Computed values

Within PBEsol, tetragonal NiRh$_{2}$LiC (No. 123) (on the lattice of MgRh2NiC) (remark: without LO-TO splitting) is found to have a highest-frequency Γ mode without LO–TO splitting of 571 cm-1.
monoclinic Sn$_{2}$MoHfS$_{8}$ (No. 12) (at 1 GPa) was studied in r2SCAN+SOC, where its mean atomic volume equals 23 Å^3/atom.
rhombohedral PbSnO$_{3}$ (No. 146) was studied in LDA, where its one-third of the trace of the high-frequency dielectric tensor equals 5.256 and its direction-averaged n(0) equals 2.293.
orthorhombic molybdenum diphosphide (MoP$_{2}$) (No. 36) (+6.75% shear strain between [001] and [010]) was studied in SOGGA11, where its DOS near E$_{F}$ (about ±0.2 eV) equals 0.181 states/eV per atom, its strain energy E$_{s}$ equals 30.88 meV/atom and its shear stress τ equals 9.838 GPa.
rhombohedral Hg$_{3}$CdSeTe$_{3}$ (No. 160) was studied in r2SCAN, where its lowest ω$_{opt}$(Γ) (< 0 if imaginary) equals 10.04 cm-1, its mean κ$_{lat}$ (T = 300 K) equals 0.387 W/(m·K), its lattice contribution to the thermal conductivity normal to the c axis at 300 K equals 0.368 W/(m·K), its c-axis lattice thermal conductivity at 300 K equals 0.425 W/(m·K) and its lattice thermal conductivity (κ$_{xx}$ + κ$_{yy}$ + κ$_{zz}$)/3 at 300 K with one isotope per element equals 0.388 W/(m·K).
monoclinic Na2ScSe4Y (P2/m) was studied in r2SCAN, where its hole effective mass (harmonic mean over directions) equals 0.439 m₀.
Within Stillinger-Weber (force field), rhombohedral Zn$_{2}$Hg$_{2}$CdTe$_{5}$ (No. 160) is found to have a Voigt–Reuss–Hill shear modulus of 18.01 GPa, a Hill Young's modulus E$_{H}$ of 47.95 GPa, an elastic constant C$_{11}$ of 77.23 GPa, an elastic constant C$_{12}$ of 37.18 GPa, an elastic constant C$_{13}$ of 31.82 GPa and an elastic constant C$_{33}$ of 71.02 GPa.
hexagonal GeSb4Te7 (P-3m1) (+2.4% uniaxial strain along [1-100], other dimensions held) was studied in r2SCAN+rVV10, where its average nearest-neighbor distance equals 3.014 Å, its shortest Sb nearest-neighbour distance equals 2.998 Å and its largest Sb–ligand distance in the first coordination shell equals 3.194 Å.